With r²SCAN, we obtain for a neutral Pd vacancy (V_Pd) (site 3 of 4) in CrPd9Cu2 in P4/mmm (48-atom cell) (remark: not the ground state) an electronic density of states near the Fermi level (within about 0.4 eV) of 1.037 states/eV per atom, a spin polarisation near the Fermi level of 25.78 %, a total magnetic moment per cell of 11.05 Bohr magnetons and a maximum site-projected spin moment of 3.383 Bohr magnetons.

With HSE06, we obtain for Zr substituting for Ga (site 1 of 3) in Ga7Te10 in R32 (1 in 14) (remark: doubtful) a calculated largest Eg near the Fermi energy of 0.941 eV and a calculated occupied-unoccupied gap of 0.941 eV.

With PBEsol, we obtain for the (10-10) surface of CaLa2Te3 in P-3m1 (7.8 Å film) a work function Φ of 3.09 eV.

Calculations on LiMnZrS4 in Imma with HSE06 yield a maximum site-projected spin moment of 4.072 Bohr magnetons.

Calculations on a neutral B interstitial in Pt5Pd in P4/mmm (24-atom cell) with r²SCAN yield an electronic density of states near the Fermi level (within about 0.4 eV) of 1.355 states/eV per atom.

Calculations on a Be-for-Al substitution (Be_Al) in A15 Nb3Al in Pm-3n (1 in 8) with PET-OMAD-S (machine-learned potential) yield a ΔE_sub of 1.11 eV.

Calculations on a (010)-oriented surface of ZrCoSi in Pnma (3.8 Å film) with PBEsol yield a work function Φ of 4.19 eV.

With PBEsol, we obtain for a (001)-oriented surface of LaRhGe2 in Cmcm (8.7 Å film) an electronic density of states near the Fermi level (within about 0.2 eV) of 0.659 states/eV per atom.